Calculated properties

- cleavage of hydrogen from surface-bound CCHCHCHC, with CCHCHCC and H both staying adsorbed, on Mo₅Si₃(110) terminated by silicon: optB88-vdW//rev-vdW-DF2 (remark: the same calculation in rev-vdW-DF2 missed its lab check; the barrier may be too low, as DFT didn't follow the whole path; a much lower path may exist) transition-state energy relative to the adsorbed reactant 1.49 eV
- the reaction CHNH2* → CHNH* + H* on Al/Cu-terminated η2-CuAl(001) (axes b < c < a): RPBE//rev-vdW-DF2 transition-state energy relative to the adsorbed reactant 1.00 eV
- the reaction SiH3N(C(CH3)(NCH(CH3)2))(CH(CH3)2)* → iPr-amd* + SiH3* on Si-terminated CoSi2(111), iPr-amd: N,N'-diisopropylacetamidinate: r2SCAN+rVV10//rev-vdW-DF2 (remark: the same calculation in rev-vdW-DF2 missed its lab check; a lower, chelated state may have been missed) transition-state energy relative to the adsorbed reactant 0.82 eV
- the reaction CH3C(CH2)C(CH3)CH3* → dmbd* + H* on Al/Ru-terminated RuAl(110), dmbd: 2,3-dimethylbutadiene: r2SCAN+rVV10//rev-vdW-DF2 (remark: the same calculation in rev-vdW-DF2 missed its lab check; the slab's lower magnetic state isn't used) transition-state energy relative to the adsorbed reactant 0.14 eV
- the reaction cyclo[CH(CH3)CH2CH2CH2CH2]* → cyclo[C(CH3)CH2CH2CH2CH2]* + H* on Rh(100): RPBE//rev-vdW-DF2 (remark: the reactant is unbound in this method, so this means little) transition-state energy relative to the adsorbed reactant 1.03 eV
- reaction Zr(N(CH3)2)3(Cp)* → Zr(CH3NCH2)(N(CH3)2)2(Cp)* + H* on Al-terminated D023-ZrAl3(110): RPBE//rev-vdW-DF2 (remark: the reactant is unbound in this method, so this means little) transition-state energy relative to the adsorbed reactant 1.06 eV
- the reaction AlI3* → AlI2* + I* on Al/Ir-terminated IrAl(110) precovered with 4.9 I per nm², 1.02 nm² cell: r2SCAN+rVV10//rev-vdW-DF2 (remark: the same calculation in rev-vdW-DF2 missed its lab check on clean surfaces' barriers) transition-state energy relative to the adsorbed reactant 0.48 eV, transition-state destabilisation relative to the clean surface, both energies referenced to the gas (positive = less stable) 3.20 eV
- the reaction Ru(CH2CHCHCH2)(PhEt)* → Ru(cyclo[C(CHCH3)CHCHCHCHCH])(CH2CHCHCH2)* + H* on Ru(10-11), PhEt: ethylbenzene: rev-vdW-DF2 (remark: this method missed its lab check; an adsorbate's ring lies on the surface, and has nearly left its metal) transition-state energy relative to the adsorbed reactant 0.59 eV
- elementary step Hf(NH₃)Br* → Hf(NH₃)* + Br* at the Hf/N-terminated (100) surface of HfN: rev-vdW-DF2 (remark: this method missed its lab check; the top lies below the separated reactants or products) transition-state energy relative to the adsorbed reactant 0.51 eV
- reaction Ni(iPr-dad)2* → Ni(iPr-dad)* + iPr-dad* on Al/Ni-terminated NiAl(110) precovered with 21.9 Ni per nm², 1.64 nm² cell, iPr-dad: 1,4-diisopropyl-1,4-diazabutadiene: r2SCAN+rVV10//rev-vdW-DF2 (remark: the same calculation in rev-vdW-DF2 missed its lab check on clean surfaces' barriers; may include the slab's own magnetism; the barrier may be far too high, as the path may not begin at the reactant's lowest pose; the program warned about an electronic state; DFT didn't follow the whole path) transition-state energy relative to the adsorbed reactant 0.84 eV
- reaction Al(Me-amd)Cl* → Al(Me-amd)* + Cl* on Al/Cu-terminated θ-CuAl2(101), Me-amd: N,N'-dimethylacetamidinate: RPBE//rev-vdW-DF2 (remark: the top lies below the separated reactants or products) transition-state energy relative to the adsorbed reactant 0.01 eV
- surface reaction SiHOCH(CH₃)₂_ads → CH₃CH(CH₃)O_ads + SiH_ads at the Si/Ti-terminated (0001) surface of Ti₅Si₃: r2SCAN+rVV10//rev-vdW-DF2 (remark: the same calculation in rev-vdW-DF2 missed its lab check; run without spin, with rev-vdW-DF2's change with spin added; the program warned about an electronic state; the barrier may be too low, as DFT didn't follow the whole path) transition-state energy relative to the adsorbed reactant 0.46 eV